Simulation summary

## amorphous SiO2 with a free OH coverage of 1.4 per nm², reaction Si* + 2 GaCl3(g) → [2 Ga in Si's place, with 2 Cl adsorbed]* + SiCl4(g) at a top Si atom (originally bonded to 4 O), A = 1.45 nm² per surface cell
HSE06-D3(BJ)//r²SCAN+rVV10 results
remark: not checked against measurements; a state may be metastable; another Si also takes a fifth neighbour, which the equation doesn't show; one patch of a glass that a learned potential made; the site is in a strained three-membered ring; the surface is metastable, as it has a lower form
reaction energy of the conversion: -0.40 eV